Computed values

- a-InGaZnO4, Zn atom (neighbours O at 1.90, 1.90 and 1.92 Å; H at 1.71 Å; nearest metal Ga at 3.12 Å; 1.71 Å from the defect) at interstitial H (charge 0; as H on metal; nearest metals Zn at 1.7 Å, Zn at 2.0 Å, Ga at 2.7 Å, Zn at 2.9 Å and In at 3.2 Å): LAK on r2SCAN geometries (remark: a learned potential made the glass; this form is never the stable one in HSE06) s contribution to the local spin moment in the PAW sphere -0.010 electrons, atomic p spin population (PAW sphere) 0.016 electrons, n_d↑ − n_d↓ in the atom's PAW sphere 0.073 electrons